First-principles data

We ran r²SCAN on an In atom (neighbours O at 2.08, 2.10, 2.23, 2.26 and 2.28 Å; nearest metal Zn at 3.03 Å; 6.22 Å from the defect) at an O vacancy holding one H (charge 0; as H on metal; the missing O was bonded to 1 Ga and 2 Zn; nearest metals Ga at 1.9 Å, Zn at 1.9 Å, Zn at 2.2 Å, Zn at 3.4 Å and Ga at 3.8 Å) in amorphous InGaZnO4 (remark: a learned potential made the glass; it may ionize in a larger cell; this form is never the stable one in HSE06) and found that its s contribution to the local spin moment in the PAW sphere is 0.003 electrons, its p spin population ρp inside the atom's PAW sphere is 0.000 electrons and its net spin of d character in the atom's projector augmented-wave sphere is 0.000 electrons.